{"formula": "a-Si-N-O (40 at.% N and 20 at.% O, balance Si)", "case": "Cl_N center, mean across sites", "xc": "HSE06", "remark": "this method missed its lab check in oxides; a learned potential made the glass; only 1 of 6 sites gave a value", "vertical level above valence band (charge +2 to +1) [eV]": 4.04, "vertical level below conduction band (charge +2 to +1) [eV]": 1.09}
{"formula": "a-Hf0.55Nb0.45O2.23", "xc": "r2SCAN+rVV10", "remark": "a learned potential made the glass; this method failed its lab check; its conductivities tend to be low", "Allen-Feldman thermal conductivity (600 K) [W/(m K)]": 0.953}
{"formula": "a-Ta0.39La0.33Hf0.28O2.03", "xc": "r2SCAN+rVV10", "remark": "a learned potential made the glass; this method failed its lab check; its conductivities tend to be low", "Allen-Feldman thermal conductivity (100 K) [W/(m K)]": 0.373, "Allen-Feldman thermal conductivity (150 K) [W/(m K)]": 0.495, "Allen-Feldman thermal conductivity (200 K) [W/(m K)]": 0.584, "Allen-Feldman thermal conductivity (250 K) [W/(m K)]": 0.648, "Allen-Feldman thermal conductivity (400 K) [W/(m K)]": 0.752, "Allen-Feldman thermal conductivity (500 K) [W/(m K)]": 0.784}
{"formula": "a-Zn0.79Ge0.21O1.21", "xc": "r2SCAN+rVV10", "remark": "a learned potential made the glass", "harmonic heat capacity (100 K) [J/(g K)]": 0.236, "harmonic heat capacity (150 K) [J/(g K)]": 0.332, "harmonic heat capacity (200 K) [J/(g K)]": 0.404, "harmonic heat capacity (250 K) [J/(g K)]": 0.458, "harmonic heat capacity (300 K) [J/(g K)]": 0.497, "harmonic heat capacity (400 K) [J/(g K)]": 0.547}
{"formula": "amorphous Hf48Nb31Zr21 oxide", "xc": "r2SCAN with HSE06's shift", "remark": "a learned potential made the glass", "theoretical Tauc gap [eV]": 4.442, "refractive index at 633 nm": 2.143}
{"formula": "amorphous Hf42Ti24Si19Al15 oxide", "xc": "r2SCAN+rVV10", "remark": "a learned potential made the glass", "density [g/cm³]": 5.931, "Young's modulus [GPa]": 121.199, "mean coordination of the cations": 5.429, "mean bond length [Å]": 1.957, "formation energy [eV/atom]": -3.386}
{"formula": "a-Si0.53Ge0.32Ca0.15O1.85", "xc": "r2SCAN", "remark": "a learned potential made the glass", "static dielectric constant": 5.727}
{"formula": "a-Si0.69B0.31O1.84", "xc": "r2SCAN+rVV10", "remark": "a learned potential made the glass", "mean Born charge (B) [e]": 2.19, "mean Born charge (O) [e]": -1.58, "mean Born charge (Si) [e]": 3.24}
{"formula": "amorphous Hf66Ta17Zr17 oxide", "xc": "r2SCAN+rVV10", "remark": "a learned potential made the glass", "electronic dielectric constant": 4.42, "static dielectric constant": 19.7}
{"formula": "a-O-Si (33.3 at.% Si, balance O)", "case": "Y_Si center, mean across sites", "xc": "HSE06", "remark": "this method missed its lab check; a learned potential made the glass; HSE06 spreads holes too much in silica", "vertical level above valence band (charge 0 to -1) [eV]": 4.76, "vertical level below conduction band (charge 0 to -1) [eV]": 2.74, "vertical level above valence band (charge -1 to 0) [eV]": 0.96, "vertical level below conduction band (charge -1 to 0) [eV]": 6.54}
{"formula": "a-O-In-Ga-Zn (14.3 at.% In, 14.3 at.% Ga and 14.3 at.% Zn, balance O)", "case": "C_i center", "xc": "HSE06", "remark": "this method missed its lab check; a learned potential made the glass; only 2 of 6 sites gave a value", "standard deviation over sites of the vertical level above valence band (charge 0 to +1) [eV]": 0.27, "standard deviation over sites of the vertical level above valence band (charge -1 to 0) [eV]": 0.15}
{"formula": "a-Ta0.72Zr0.23Nb0.05O2.38", "xc": "r2SCAN+rVV10", "remark": "a learned potential made the glass", "density [g/cm³]": 6.88}
{"formula": "a-Te0.48S0.22As0.2Ge0.1", "xc": "r2SCAN with HSE06's shift", "remark": "a learned potential made the glass", "refractive index at 1550 nm": 3.727}
{"formula": "a-Se0.68S0.27As0.05", "xc": "r2SCAN+rVV10", "remark": "a learned potential made the glass", "mean Born charge (As) [e]": 1.58, "mean Born charge (S) [e]": -0.26, "mean Born charge (Se) [e]": 0.00}
{"formula": "amorphous silicon-boron-carbon-hydrogen (15 at.% Si, 10 at.% B, 43 at.% C and 32 at.% H, 2.327 g/cm3)", "xc": "r2SCAN+rVV10", "remark": "a learned potential made the glass; this method failed its lab check; its conductivities tend to be low", "Allen-Feldman thermal conductivity (100 K) [W/(m K)]": 0.383, "Allen-Feldman thermal conductivity (150 K) [W/(m K)]": 0.607, "Allen-Feldman thermal conductivity (200 K) [W/(m K)]": 0.778, "Allen-Feldman thermal conductivity (250 K) [W/(m K)]": 0.908, "Allen-Feldman thermal conductivity (400 K) [W/(m K)]": 1.14, "Allen-Feldman thermal conductivity (500 K) [W/(m K)]": 1.22}
{"formula": "amorphous Hf91Zr9 oxynitride with 46% N", "xc": "r2SCAN+rVV10", "remark": "a learned potential made the glass; this method failed its lab check; its conductivities tend to be low", "Allen-Feldman thermal conductivity (100 K) [W/(m K)]": 0.417, "Allen-Feldman thermal conductivity (150 K) [W/(m K)]": 0.563, "Allen-Feldman thermal conductivity (200 K) [W/(m K)]": 0.677, "Allen-Feldman thermal conductivity (250 K) [W/(m K)]": 0.762, "Allen-Feldman thermal conductivity (400 K) [W/(m K)]": 0.901, "Allen-Feldman thermal conductivity (500 K) [W/(m K)]": 0.944}